Within transition-state theory on optB88-vdW//r²SCAN+rVV10, the reaction [C2H3O2]* + Ti(NMe2)4 → NMe2* + [C2H3O2]Ti(NMe2)3 (Ti(NMe2)4 = tetrakis(dimethylamido)titanium) at a full inhibitor layer of acetic acid (bound by AcOH + OH* → C2H3O2* + H2O; 3.4 per nm²), less one molecule per cell, on a-SiO2 with an OH site density of 4.1 sites/nm² (1.45 nm² cell, gas at 10 Pa) (remark: not checked against measurements; an unconfirmed saddle; one patch of a glass that a learned potential made; the slab has a lower form; with estimated vibrations) is found to have a decadic logarithm of the rate coefficient in s⁻¹ for reaction out of the adsorbed state at 250 °C of 0.9.
Within LAK on r²SCAN geometries, an O atom (bonded to 2 In and 1 Zn; to 2 In and 2 Zn without the defect; 1.92 Å from the defect) at interstitial H (charge +1; as a hydroxyl; nearest metals Zn at 2.6 Å, Zn at 2.6 Å, In at 2.8 Å, In at 2.9 Å and Ga at 3.2 Å) in amorphous InGaZnO4 of low density (5.24 g/cm³) (remark: such values missed their lab check; a learned potential made the glass) is found to have a ¹⁷O C_Q of 2.52 MHz.
the gas-phase reaction MoO2Br2 + Si(NH2)4 → MoO(OSi(NH2)3)(NH2)Br2 (second reactant: a molecular model of an amino group; surface modeled: silicon nitride) was studied in r²SCAN-D4//ωB97X-D3(BJ) (ωB97X-V for some structures) (remark: not checked against measurements; the new group bends back onto the metal, which a surface may not allow), where its heat of reaction ΔH at 298 K equals -64.1 kJ mol⁻¹.
Within r²SCAN+rVV10 on rescaled r²SCAN geometries, the point defect Ar_i in Cu (copper) (No. 225) (most stable site, Ar takes a site of Cu and pushes that atom out, Ar next to 13 Cu, host Cu displaced off the lattice sites, Ar taken from Ar gas) (remark: not checked against measurements; the small cell strains the interstitial, raising its energy) is found to have a solution energy E_sol excluding zero-point energy of 9.37 eV and a heat of solution with the ZPE correction calculated in r2SCAN of 9.40 eV.
Within harmonic transition-state theory on optB88-vdW//rev-vdW-DF2, the reaction cyclo[C(CHC)CCCHCHCH]* → CCHCHCHC(C)CHC* on Ru(10-11) (remark: the same calculation in rev-vdW-DF2 missed its lab check on barriers; the barrier may be far too high, as the path may not begin at the reactant's lowest pose) is found to have a log10 k_fwd (s⁻¹) at 200 °C of 2.3, a log10 k_fwd (s⁻¹) at 300 °C of 4.3, a log10 k_fwd (s⁻¹) at 400 °C of 5.7 and a base-10 logarithm of the reverse reaction rate constant in s⁻¹ at 300 °C of 1.4.
The reaction O-H* + hexyne → O-(hexyne·H)* (hexyne = 3-hexyne) on a-HfO2 with an OH site density of 6.7 sites/nm² (1.19 nm² cell, gas at 10 Pa) was studied in transition-state theory on r²SCAN+rVV10 (remark: this method missed its lab check on sticking probabilities; a lower path may exist; one patch of a glass that a learned potential made), where its log10 of the site-normalised net rate (s⁻¹) at 150 °C, parallel reactions not considered equals -11.7, its log10 of the site-normalised net rate (s⁻¹) at 250 °C, parallel reactions not considered equals -9.9, its log10 of the site-normalised net rate (s⁻¹) at 350 °C, parallel reactions not considered equals -8.6 and its log10 of the site-normalised net rate (s⁻¹) at 450 °C, parallel reactions not considered equals -7.7.
Within transition-state theory on r²SCAN+rVV10, the reaction [C2H3O2]* + MoF6 → F* + [C2H3O2]MoF5 at a full inhibitor layer of acetic acid (bound by AcOH + NH2* → C2H3O2* + NH3; 4.3 per nm²), less one molecule per cell, on amorphous Si3N4 with 4.3 NH2 and 4.3 NH per nm² (1.16 nm² cell, gas at 10 Pa) (remark: not checked against measurements; a higher saddle may lie on the way; an unconfirmed saddle; its edge-sharing tetrahedra may be unusually reactive; one patch of a glass that a learned potential made; the slab has a lower form; with estimated vibrations) is found to have a lg(A/s⁻¹) for the forward reaction of the adsorbed reactant, T = 400 °C of 13.2 and a decadic logarithm of the rate coefficient in s⁻¹ for reaction out of the adsorbed state at 400 °C of 2.1.
the C dopant at a symmetric tilt grain boundary in bcc Mo (Σ17, boundary plane (530), rotation axis [001]) (interstitial, 1.15 solute atoms per nm²) was studied in r²SCAN, where its shortest C-Mo contact equals 2.15 Å, its Bader charge of the C solute equals -1.48 e and its expansion normal to the boundary relative to the clean boundary equals 0.03 Å.
Within HSE, the point defect Si_i in Si (elemental silicon) (charge -1, spin 1/2, about C2v symmetry, nucleus: Si with 4 Si at 2.35 to 2.36 Å, 5.99 Å from the atom with the most spin, mean of 4 alike) (remark: probably depends on the cell's size; sensitive to the k-mesh; the isotropic part lacks core polarization) is found to have a Fermi-contact hyperfine coupling a for silicon-29 of -7.89 MHz and a ²⁹Si anisotropic hyperfine parameter b (with A∥ = a + 2b) of 0.09 MHz.